the aqueous cleavage of the Si-O bond of Si(OH)3-OGe(OH)3 (a cluster model of SiGe's oxide) by HF2⁻, 3 further explicit waters, etchant at 1 mol/L, associative path by PBE0-D3(BJ)/SMD//B3LYP-D4 (remark: this method missed its lab check) → Gibbs free energy barrier at 25 °C (largest rise from the reactants or any preceding minimum) 48.2 kJ/mol, log10 of the pseudo-first-order Eyring rate constant per bond in s⁻¹ at 25 °C and 1 mol/L etchant 4.4
amorphous multicomponent oxide with In, Ga and Zn cations in a mole ratio of 1:3:2, Zn atom (with a share of the trapped electrons; neighbours O at 1.93, 2.00 and 2.07 Å; nearest metal Ga at 2.33 Å; 2.52 Å from the defect) at interstitial H (charge -1; as a hydroxyl; nearest metals Ga at 2.5 Å, Zn at 2.5 Å, Ga at 2.6 Å, In at 3.0 Å and Zn at 3.4 Å) by HSE06 ΔSCF on r2SCAN geometries (remark: not checked against measurements; a learned potential made the glass; metals trap two of the electrons, and in HSE06 such forms are almost never as stable as charge +1; without the cell's charged background, about 0.2 eV higher per unit of positive charge) → ΔE$_B$(Zn 2p) with respect to the pristine-film Zn average -0.48 eV
α-Al$_2$O$_3$, point defect Ga$_{\mathrm{Al}}$, defect charge q = 0, n$_{def}$ = 1 × 10^20 cm^-3, orientation-averaged by HSE06 (partly with r2SCAN force constants) + T-matrix and Boltzmann transport (remark: the same calculation in r2SCAN missed its lab check) → κ$_L$ at 200 K 55.9 W m⁻¹ K⁻¹, κ$_L$ at 400 K 23.1 W m⁻¹ K⁻¹, κ$_L$ at 600 K 15.2 W m⁻¹ K⁻¹
unpassivated a-InGaZnO$_4$ surface, reaction AlCl3 → AlCl2* + Cl* (dissociative adsorption), lateral cell size 1.16 nm² by r2SCAN+rVV10 (remark: this method missed its lab check on barriers; one patch of a glass that a learned potential made) → reaction barrier with respect to the adsorbed initial state 0.03 eV, transition-state energy relative to the separated reactants -3.91 eV, activation energy of the backward reaction 0.26 eV, overall barrier E$_b$ (biggest climb from any state to a downstream state in the energy diagram) 0.03 eV
β-Si$_3$N$_4$, point defect Y$_{\mathrm{Si}}$, overall spin moment 1 μB when the defect charge is 0, 0 μB when it is -1 by DD-r2SCAN → (−/0) charge transition level above the VBM 1.20 eV, (−/0) charge transition level below the CBM 5.75 eV
clean copper (111) surface, reaction [C4H9S]* + AlCl3 → Cl* + [C4H9S]AlCl2* at a full inhibitor layer of butanethiol (bound by BuSH → C4H9S* + ½ H2; 6.1 per nm²), less one molecule per cell,, 1.48 nm² periodic slab, gas held at 10 Pa by transition-state theory on rev-vdW-DF2//r2SCAN+rVV10 (remark: not checked against measurements; from a constrained structure, not a true saddle; the product can fall back, so it assumes a further step that takes 1 s; the top may be a constrained point on the way into the layer; with estimated vibrations) → log10 of the net rate per site in s⁻¹ at 150 °C, ignoring competing reactions -3.2, log10 of the net rate per site in s⁻¹ at 250 °C, ignoring competing reactions -4.9, log10 of the net rate per site in s⁻¹ at 350 °C, ignoring competing reactions -6.1
cubic BN [F-43m], C$_{\mathrm{N}}$–V$_{\mathrm{B}}$ center, lowest-energy configuration for each charge state by DD-r2SCAN (remark: not checked against measurements) → Ω$_{rel}$ for q = -2 with E$_F$ at the valence-band maximum 3.3 Å³, relaxation volume ΔV$_{rel}$ of the -2 charge state, Fermi energy at the conduction band edge 2.1 Å³, ∂E^f/∂ε$_{biax}$, (001) plane, tensile ε > 0, q = -2, E$_F$ = VBM -134 meV/%, rate of change of the formation energy with uniaxial-stress tensile strain along [110], q = -2, Fermi energy at the valence band edge, lowest value over orientations -136 meV/%, max ∂E$_{form}$/∂ε for [110] uniaxial stress, tension positive, maximum taken over orientations, charge state q = -2, ε$_F$ = VBM 0 meV/%
am-In$_2$O$_3$, O atom (bonded to 4 In at 2.15 to 2.30 Å), defect-free quenched configuration #1 by HSE06 on r2SCAN geometries (remark: such values missed their lab check; a learned potential made the glass) → oxygen-17 quadrupolar coupling C_Q 2.92 MHz
gas-phase dissociation Ir(MeCp)(cod) → Ir(cod) + MeCp, cod: 1,5-cyclooctadiene by B2GP-PLYP-D3(BJ)//ωB97X-D3(BJ) (remark: not checked against measurements) → energy required to break the bond at T = 0 K 5.24 eV
a-HfO$_2$ on a-InGaZnO$_4$, In atom (bonded to 5 O at 2.06 to 2.24 Å; 2.6 Å from the defect's centre; 4.1 Å into the amorphous InGaZnO4 from the interface) at an O vacancy (charge +2; 6.5 Å into the amorphous InGaZnO4 from the interface) in a stack by r2SCAN ΔSCF on HSE06 geometries (remark: atoms' shifts narrowly missed their lab check; one small model of the interface) → In 3d chemical shift relative to the same atom in the absence of the defect 0.72 eV
gas-phase ion-pair dissociation e⁻ + TeO$_2$Br$_2$ → TeOBr$_2$⁺ + O⁻ + e⁻ by PBE0-D3(BJ)//ωB97X-D3(BJ) (remark: not checked against measurements) → 0 K thermochemical limit for the reaction 10.45 eV
interstitial H in amorphous Ga2O3, 180-atom sample no. 7, Fermi level at the conduction band minimum, against ½H2 by r²SCAN (remark: a learned potential made the glass; the activation energy is too high, to judge by measurements) → formation plus migration energy for long-range diffusion, from the lowest-energy site, charge state +1 0.78 eV
adsorbate-free W(110), C atom (bonded to 3 H and C) of intact adsorbed BuOH, adsorption density 0.88 nm⁻² by r2SCAN ΔSCF on r2SCAN+rVV10 geometries (remark: not checked against measurements; the hole is probably overscreened in this small cell) → core-level C 1s binding-energy shift (relative to C bonded to 3 H and C in gaseous BuOH, after adding the adsorbate-free surface's work function) -0.73 eV, final-state (screening) part of the C 1s shift (relative to C bonded to 3 H and C in gaseous BuOH, after adding the adsorbate-free surface's work function) -1.95 eV
amorphous InGaO_x (In/Ga = 2/1), O atom (bonded to 2 In and 1 Ga; 2.82 Å from the defect) at an O vacancy holding one H (charge +1; as H on metal; the missing O was bonded to 2 In and 1 Ga; nearest metals Ga at 1.9 Å, In at 2.0 Å, In at 2.1 Å, Ga at 3.4 Å and In at 3.6 Å) by LAK on r2SCAN geometries (remark: such values missed their lab check; a learned potential made the glass) → oxygen-17 quadrupolar coupling C_Q 2.95 MHz
gas-phase reaction MoCl5(OH) → MoCl5 + OH by PBE0-D3(BJ) (remark: not checked against measurements) → bond dissociation enthalpy at 298 K 185.0 kJ/mol, ΔS(298 K, 1 bar) for the reaction 151 J/(mol K)
RuTi [Pm-3m], H trapped at a vacancy of Ru, H next to 1 Ru and 4 Ti, including the vacancy's formation, H taken from H2 gas, removed Ru referred to the pure element by r2SCAN+rVV10 on rescaled r2SCAN geometries (remark: not checked against measurements) → E$_{sol}$ (no ZPE) 2.47 eV, zero-point-corrected dissolution energy (zero-point term from r²SCAN) 2.53 eV
bare (100) face of TiN, bis(cyclopentadienyl)ruthenium adsorbed on a full inhibitor layer of butanethiol (bound by BuSH → C4H9S* + ½ H2; 5.6 per nm²), 1.78 nm² periodic slab, gas held at 10 Pa by transition-state theory on rev-vdW-DF2//r2SCAN+rVV10 (remark: not checked against measurements; the reference layer relaxed to a lower form; with estimated vibrations) → log10 of the equilibrium fractional coverage of the molecular (non-dissociated) precursor state at 250 °C, ignoring its reactions -9.4
electron-impact ion-pair formation from gas-phase Rh(NH$_2$)$_3$ yielding Rh(NH$_2$)$_2$⁺ and NH$_2$⁻ by PBE0-D3(BJ)//ωB97X-D3(BJ) (remark: not checked against measurements; a ground state's spin is unsure) → 0 K thermochemical limit for the reaction 9.94 eV
CH$_3$CCH on a ScSi(010) surface terminated by both Sc and Si atoms (indexed with c < a < b) by detailed balance with unit sticking on rev-vdW-DF2 (remark: this method missed its lab check on binding energies) → log10 k$_{des}$(200 °C) in s⁻¹ -1.5, log10 k$_{des}$(300 °C) in s⁻¹ 1.8, log10 k$_{des}$(400 °C) in s⁻¹ 4.1
CoBr + Cl⁻ channel of DEA to gaseous CoClBr by r2SCAN-D4//ωB97X-D3(BJ) (remark: not checked against measurements) → 0 K thermochemical limit for the reaction 0.72 eV
TiI4 adsorbed on bare NiAl(110), coverage 1.08 per nm², intact by vdW-DF2 (remark: at best metastable, as a reacted form is lower in r2SCAN+rVV10) → minimum Ti-Ni distance between adsorbate Ti and surface Ni 2.38 Å
the gas-phase dissociative electron attachment e⁻ + InMe2(NH2) → InMe(NH2) + CH3⁻ by r2SCAN-D4//ωB97X-D3(BJ) (remark: not checked against measurements) → 0 K thermochemical limit for the reaction 2.57 eV
bare Pt(111), one impact of a neutral 4 eV Xe atom, incident at 45° from the normal, on a line that passes 0.70 Å from Pt at the top and 1.57 Å from Pt at the top, slab at 0 K, depths below the host's highest atom, negative above it by r2SCAN molecular dynamics (remark: one trajectory, not a mean) → projectile kinetic energy at 167.1 fs 1.60 eV, projectile kinetic energy at 179.1 fs 1.62 eV, projectile kinetic energy at 215.1 fs 2.26 eV, projectile kinetic energy at 251.1 fs 2.43 eV, projectile kinetic energy at 323.1 fs 2.41 eV, projectile kinetic energy at 359.1 fs 2.38 eV
ScAuSi [P-6m2], r2SCAN structure by LAK → ρ₀λ product along a (constant mean free path approximation) 107 ×10⁻¹⁶ Ω m², ρλ along the c axis at constant λ 120 ×10⁻¹⁶ Ω m², ρλ (constant λ, from direction-averaged σ) 111 ×10⁻¹⁶ Ω m²